Task: estimate the DFT-PBEsol result for the Ca2CuFeO3Se(100) surface (P4/nmm) (thickness t = 5.7 Å).
Answer: mean distance to the nearest neighbour 2.097 Å, distance between the film's outermost nuclei 4.518 Å and shortest distance between two atoms 1.846 Å

Q: What does WC give for Cl substituting for O (site 1 of 2) in ScGe2TaO8 (I-4m2) (1 in 32)?
A: The net spin moment of the cell is 1 μB and the largest spin moment on one atom is 0.334 μB.

Task: estimate the SevenNet-l3i5 (machine-learned potential) result for a neutral Nb vacancy in KAl2NbO6 (C2/c) (40-atom cell, from the pure elements).
Answer: formation energy 14.47 eV

Task: estimate the DFT (LDA) result for a neutral Ag vacancy (site 1 of 2) in Ag2PbSnCl6 (R3) (30-atom cell, from the pure elements) (remark: doubtful: it includes the strain energy of another functional's geometry).
Answer: formation energy 0.77 eV

Q: What does DFT-PBEsol give for the CoNiCuAl3(110) surface (P4mm) (thickness t = 8.1 Å)?
A: The density of states within about 0.2 eV of the Fermi level is 0.457 states/eV per atom, the spin polarisation near the Fermi level is -8.75 % and the largest spin moment on one atom is 0.254 μB.

Task: estimate the DFT-r2SCAN result for the point defect Pb_{Al} in InAlSb2 (R3m) (1 in every 7 substituted).
Answer: lattice constant a 4.549 Å, lattice constant c 22.17 Å, mean distance from the doped site to its 4 nearest neighbours 2.997 Å and change in volume per atom 2.629 %

Task: estimate the DFT-HSE06 result for the Nb2Te(001) surface (C2/m) (thickness t = 9.5 Å).
Answer: work function 3.82 eV

Q: What does DFT-PBEsol give for the point defect Se_{i}× in Rb2PdSe2 (Immm) (35-atom supercell, elemental reference states)?
A: The formation energy is 0.70 eV.

Task: estimate the BEEF-vdW result for Pb substituting for In (site 2 of 2) in CaIn2SnTe4 (P2/m) (1 in 8).
Answer: density of states within about 0.4 eV of the Fermi level 0.445 states/eV per atom

Q: What does DFT-r2SCAN give for Li6TaBiO8 (Fmm2)?
A: The formation energy is -2.18 eV per atom.

Q: What does DFT-HSE06 give for the (110) surface of HfTiMoCo (F-43m) (6.6 Å film)?
A: The work function is 4.40 eV.

Q: What does MS1 give for the Mg2Zn3S3Te2(11-20) surface (R3m) (thickness t = 6.1 Å)?
A: The electron affinity is 3.03 eV.

Q: What does DFT-r2SCAN give for the Pt7Ni2(11-20) surface (P-31m) (thickness t = 4.7 Å)?
A: The net magnetic moment is 0.34 μB per atom.

Q: What does WC give for the MgCd2S3(010) surface (Cmc21) (thickness t = 3.5 Å)?
A: The electron affinity is 3.11 eV.

Q: What does DFT-HSE06 give for the Nb2CuSi2(100) surface (Immm) (thickness t = 5.5 Å)?
A: The density of states within about 0.2 eV of the Fermi level is 0.795 states/eV per atom.

Task: estimate the LAK result for the point defect Y_{Hf} (6-fold site) in Hf3Si2 (P4/mbm) (1 in every 18 substituted).
Answer: density of states within about 0.4 eV of the Fermi level 0.594 states/eV per atom

Task: estimate the DFT-PBEsol result for a (10-10) film of CdO (about 13 Å thick, with S for the outermost O).
Answer: mean distance to the nearest neighbour 2.203 Å, height between the outermost atoms 11.81 Å and distance from a replaced site to the nearest atom of the rest of the film 2.427 Å

Task: estimate the BLYP result for the point defect V_{La}× (site 3 of 3) in La5Ir2O12 (C2/m) (38-atom supercell, elemental reference states) (remark: doubtful: it includes the strain energy of another functional's geometry).
Answer: formation energy 10.83 eV

Q: What does DFT-PBEsol give for the point defect Si_{P} in CaAg4P2 (Cmmm) (12.5% Si-doped)?
A: The density of states within about 0.4 eV of the Fermi level is 0.242 states/eV per atom.

Task: estimate the DFT-HSE06 result for a neutral B interstitial in Mo7Ag (P4/mmm) (32-atom cell, Ag-rich) (remark: doubtful: it includes the strain energy of another functional's geometry).
Answer: formation energy 0.67 eV

Q: What does r2SCAN+D3(BJ)-ATM give for a two-dimensional structure of Hf2NbTe6?
A: The work function is 4.71 eV.

Task: estimate the DFT-HSE06 result for the (110) surface of K2NiO2 (I4/mmm) (11.1 Å film).
Answer: surface energy 0.19 J/m²

Q: What does PET-OMat-S (machine-learned potential) give for the (10-10) surface of CaPd2NiGa4 (R-3m) (4.8 Å film)?
A: The surface energy is 0.89 J/m².

Task: estimate the DFT-r2SCAN result for the point defect V_{Sn}× in La5Ag2Sn (I4/mcm) (supercell size: 32 atoms).
Answer: density of states within about 0.4 eV of the Fermi level 1.172 states/eV per atom